Simulation summary

- a-SiO₂ (4.1 OH/nm²), band of the O-H stretch of OH bonded to Hf (one mode per cell) at the reacting site after the step (O)2Hf(NEtMe)2* + H2O → (O)2Hf(NEtMe)(OH)* + HNEtMe (earlier: Hf(NEtMe)4 binds at O-H and loses NEtMe as HNEtMe, then the grafted group loses NEtMe as HNEtMe to another O-H), in-plane cell area of 1.5 nm²: r2SCAN+rVV10 (remark: such values missed their lab check in r2SCAN+rVV10; one small patch, and a learned potential made the glass; the product may have lower forms) harmonic vibrational wavenumber ν̃ 3909 cm⁻¹, 0→1 transition wavenumber (Morse oscillator estimate) 3723 cm⁻¹, harmonic wavenumber with deuterium substituted for hydrogen 2850 cm⁻¹